TlBiS2 (space group R3m), on the lattice of TlBiSe2; HISS; frequency of the lowest Γ-point optical mode (negative values denote imaginary frequencies) -26.88 cm-1
InAu2Sb (space group R-3m), +1.6% uniaxial strain along [1-100]; GGA-PBEsol; frequency of the lowest Γ-point optical mode (negative values denote imaginary frequencies) 77.65 cm-1
orthorhombic BaReN3 (space group Cmcm), in the unit cell of BaMnN3; r²SCAN; frequency of the lowest Γ-point optical mode (negative values denote imaginary frequencies) 91.30 cm-1
L12 NbIr3, +0.75% isotropic strain within the (001) plane; SevenNet-l3i5 (machine-learned potential); frequency of the lowest Γ-point optical mode (negative values denote imaginary frequencies) 92.93 cm-1
orthorhombic InS (space group Pnnm); r2SCAN+D3(BJ); frequency of the lowest Γ-point optical mode (negative values denote imaginary frequencies) 41.79 cm-1; orientationally averaged electronic relative permittivity εr,∞ 8.362; orientationally averaged refractive index in the long-wavelength limit 2.892
tetragonal Fe2B (space group I4/mcm), at 4 GPa; GGA-PBEsol; frequency of the lowest Γ-point optical mode (negative values denote imaginary frequencies) 181.5 cm-1
trigonal SrRu2O6 (space group P-31m), [1-100]–[0001] shear strain: +2.25%; vdW-DF3-opt2; frequency of the lowest Γ-point optical mode (negative values denote imaginary frequencies) 99.36 cm-1
CuScSn (space group P63mc), on the lattice of CuTiSn; r²SCAN; frequency of the lowest Γ-point optical mode (negative values denote imaginary frequencies) 112.4 cm-1
orthorhombic YNi4Sn (space group Cmmm); PET-OMat-S (machine-learned potential); frequency of the lowest Γ-point optical mode (negative values denote imaginary frequencies) 79.20 cm-1
monoclinic TiCr5 (space group C2/m); HSE; frequency of the lowest Γ-point optical mode (negative values denote imaginary frequencies) 195.3 cm-1
MoSTe (space group F-43m); r²SCAN; frequency of the lowest Γ-point optical mode (negative values denote imaginary frequencies) 76.83 cm-1
tetragonal InGa4N5 (space group I-4m2); SevenNet-l3i5 (machine-learned potential); frequency of the lowest Γ-point optical mode (negative values denote imaginary frequencies) 96.56 cm-1
InB3P2As2 (space group P3m1); HSE; frequency of the lowest Γ-point optical mode (negative values denote imaginary frequencies) 33.79 cm-1
Hf2N2O (space group I4/mmm); GGA-PBEsol; frequency of the lowest Γ-point optical mode (negative values denote imaginary frequencies) 170.7 cm-1; κl,avg (300 K) 26.54 W/m·K; κph ∥ c at room temperature 17.47 W/m·K; isotopically pure lattice thermal conductivity κ_pure at room temperature, averaged over x, y and z 26.66 W/m·K
orthorhombic Mg2Zn3S4Se (space group Imm2); r²SCAN; frequency of the lowest Γ-point optical mode (negative values denote imaginary frequencies) 54.54 cm-1; κl,avg (300 K) 12.14 W/m·K; isotopically pure lattice thermal conductivity κ_pure at room temperature, averaged over x, y and z 12.66 W/m·K
tetragonal CdZn3S4 (space group P-4m2); GGA-PBEsol; frequency of the lowest Γ-point optical mode (negative values denote imaginary frequencies) 55.33 cm-1; κl,avg (300 K) 13.46 W/m·K; lattice contribution to the thermal conductivity normal to the c axis at room temperature 14.82 W/m·K; isotopically pure lattice thermal conductivity κ_pure at room temperature, averaged over x, y and z 14.44 W/m·K
trigonal Pt3Hg2 (space group P-3m1); HSE; frequency of the lowest Γ-point optical mode (negative values denote imaginary frequencies) 30.64 cm-1
Hg3Ga3S3Te2Se (space group P31m); rVV10; frequency of the lowest Γ-point optical mode (negative values denote imaginary frequencies) -51.72 cm-1
orthorhombic La2Pt2Mg (space group Immm); GGA-PBEsol; frequency of the lowest Γ-point optical mode (negative values denote imaginary frequencies) 77.77 cm-1
Zn2P (space group Fm-3m); DFT-LDA; frequency of the lowest Γ-point optical mode (negative values denote imaginary frequencies) 125.4 cm-1
MoNiAl2 (space group Fm-3m), +3% biaxial strain in the (001) plane, other dimensions held; HSE; frequency of the lowest Γ-point optical mode (negative values denote imaginary frequencies) 164.4 cm-1
tetragonal LaYCu2O2Te2 (space group P4mm); MACE-MPA-0 (machine-learned potential); frequency of the lowest Γ-point optical mode (negative values denote imaginary frequencies) 50.31 cm-1
tetragonal LaAu2Ga2 (space group I4/mmm); r²SCAN (remark: doubtful); frequency of the lowest Γ-point optical mode (negative values denote imaginary frequencies) 22.41 cm-1
tetragonal Cs2YbCl4 (space group I4/mmm); SevenNet-0 (machine-learned potential); frequency of the lowest Γ-point optical mode (negative values denote imaginary frequencies) 29.91 cm-1